Simulation summary

| Crystal | Case | Method | Remark | C_Q (e²qQ/h) of ¹⁷O [MHz] |
|---|---|---|---|---|
| amorphous InGaZnO4 | O atom (bonded to 2 In and 1 Ga at 1.81 to 2.10 Å), defect-free, quenched sample 8 | r²SCAN with semicore states | such values missed their lab check; a learned potential made the glass | 5.67 |